Be2SbN3 (space group Cmc21) was studied in a calculation of effective masses (r2SCAN on HSE06's structure, without spin-orbit coupling), where its mean hole mass equals 1.04 mₑ, its density-of-states mass of the electrons equals 0.33 mₑ, its electron mass in the lightest direction equals 0.34 mₑ, its electron mass in the heaviest direction equals 0.36 mₑ, its electrons' distance to the next band at their edge equals 1.47 eV and its density-of-states mass of the holes equals 1.26 mₑ.
Within r2SCAN, averaged at 300 K, CuHfNaSSe2 (space group Cmcm) is found to have a mean hole mass of 0.54 mₑ.
Within a calculation of effective masses (r2SCAN on HSE06's structure, without spin-orbit coupling), Mg4PS4Sc (space group Cmmm) is found to have a mean hole mass of 0.29 mₑ, a density-of-states mass of the electrons of 0.67 mₑ, an electron mass in the lightest direction of 0.14 mₑ, an electrons' distance to the next band at their edge of 0.97 eV, a density-of-states mass of the holes of 0.51 mₑ and a hole mass in the lightest direction of 0.17 mₑ.
BBiO3 (space group Cc) was studied in r2SCAN, averaged at 300 K, where its mean hole mass equals 2.18 mₑ.
Within r2SCAN+rVV10, averaged at 300 K, InSiTe3 (space group R-3) is found to have a mean hole mass of 0.68 mₑ.
the silver iodide AgI (space group P-3m1) was studied in r2SCAN+D4, averaged at 300 K, where its mean hole mass equals 2.14 mₑ.
Within r2SCAN+rVV10, averaged at 300 K, the lanthanum iodide LaI5 (space group P21/m) is found to have a mean hole mass of 0.80 mₑ.
O2Te (space group P21/c) was studied in r2SCAN, averaged at 300 K, where its mean hole mass equals 1.25 mₑ.
the strontium cadmium tin oxide SrCdSn2O6 (space group R3) was studied in a calculation of effective masses (r2SCAN on HSE06's structure, without spin-orbit coupling), where its mean hole mass equals 3.85 mₑ, its density-of-states mass of the electrons equals 0.27 mₑ, its electron mass in the lightest direction equals 0.27 mₑ, its electron mass in the heaviest direction equals 0.29 mₑ, its electrons' distance to the next band at their edge equals 4.46 eV and its density-of-states mass of the holes equals 8.50 mₑ.
CIn2O5 (space group P1) was studied in a calculation of effective masses (r2SCAN on HSE06's structure, without spin-orbit coupling), where its mean hole mass equals 4.02 mₑ, its density-of-states mass of the electrons equals 0.35 mₑ, its electron mass in the lightest direction equals 0.33 mₑ, its electron mass in the heaviest direction equals 0.38 mₑ, its electrons' distance to the next band at their edge equals 3.29 eV and its density-of-states mass of the holes equals 4.66 mₑ.
1T-S2Zr was studied in r2SCAN+rVV10, averaged at 300 K, where its mean hole mass equals 0.81 mₑ.
the cesium mercury chloride CsHgCl3 (space group P4/mbm) was studied in r2SCAN+rVV10, averaged at 300 K, where its mean hole mass equals 0.66 mₑ.
intermetallic Zr2CoIrBi2 (space group I-42d) was studied in r2SCAN+rVV10, averaged at 300 K, where its mean hole mass equals 0.60 mₑ.
Within r2SCAN+rVV10, averaged at 300 K, InGeS3 (space group R-3) is found to have a mean hole mass of 0.95 mₑ.
the lithium tin oxide Li2SnO2 (space group P21/m) was studied in r2SCAN, averaged at 300 K, where its mean hole mass equals 1.53 mₑ.
Within r2SCAN+rVV10, averaged at 300 K, the thallium tin iodide TlSn2I5 (space group I4/mcm) is found to have a mean hole mass of 1.14 mₑ.
PbGaBr3 (space group R3c) was studied in r2SCAN, averaged at 300 K, where its mean hole mass equals 1.011 mₑ.
spinel CdIn2Se4 was studied in a calculation of effective masses (r2SCAN on HSE06's structure, without spin-orbit coupling), where its mean hole mass equals 1.12 mₑ, its density-of-states mass of the electrons equals 0.07 mₑ, its electron mass in the lightest direction equals 0.08 mₑ, its electron mass in the heaviest direction equals 0.08 mₑ, its electrons' distance to the next band at their edge equals 0.95 eV and its density-of-states mass of the holes equals 7.05 mₑ. Experimentally, CdIn2Se4 (phase not stated) has an electron mass of 0.15 m_e (approximate, nearly independent of composition across the CdIn2Se4-CdIn2Te4 alloys, thermoelectric power).
BrCdI (space group Pmmn) was studied in r2SCAN+D4, averaged at 300 K, where its mean hole mass equals 1.38 mₑ.
the sodium copper silver antimonide Na4CuAgSb2 (space group Amm2) was studied in r2SCAN+rVV10, averaged at 300 K, where its mean hole mass equals 0.56 mₑ.
Within r2SCAN+rVV10, averaged at 300 K, BPS4 (space group I222) is found to have a mean hole mass of 1.619 mₑ.
Within r2SCAN, averaged at 300 K, the sodium zinc phosphide NaZn4P3 (space group R-3m) is found to have a mean hole mass of 0.54 mₑ.
Within r2SCAN+rVV10, averaged at 300 K, RhTeI (space group C2/m) is found to have a mean hole mass of 1.30 mₑ.
AgHgSI (space group Pna21) was studied in r2SCAN+rVV10, averaged at 300 K, where its mean hole mass equals 1.98 mₑ.
Within r2SCAN, averaged at 300 K, ScGeTe3 (space group R-3) is found to have a mean hole mass of 0.45 mₑ.
the calcium gallium nitride Ca3Ga2N4 (space group C2/c) was studied in r2SCAN+rVV10, averaged at 300 K, where its mean hole mass equals 0.78 mₑ.
Within r2SCAN, averaged at 300 K, Sr6Si2NH (space group P4/m) is found to have a mean hole mass of 0.27 mₑ.
CsAu3Te2 (space group P-3m1) was studied in r2SCAN+rVV10, averaged at 300 K, where its mean hole mass equals 1.13 mₑ.
Within r2SCAN+rVV10, averaged at 300 K, Cl2Hg3Te2 (space group I213) is found to have a mean hole mass of 2.24 mₑ.
CaGa2O6Si (space group P-1) was studied in r2SCAN, averaged at 300 K, where its mean hole mass equals 4.10 mₑ.
LiSrSb (space group Pnma) was studied in a calculation of effective masses (r2SCAN on HSE06+D3's structure, without spin-orbit coupling), where its mean hole mass equals 0.33 mₑ, its density-of-states mass of the electrons equals 0.63 mₑ, its electron mass in the lightest direction equals 0.21 mₑ, its electron mass in the heaviest direction equals 1.35 mₑ, its electrons' distance to the next band at their edge equals 0.57 eV and its density-of-states mass of the holes equals 0.40 mₑ.
Within r2SCAN, averaged at 300 K, As3KO6Sn (space group R3) is found to have a mean hole mass of 6.37 mₑ.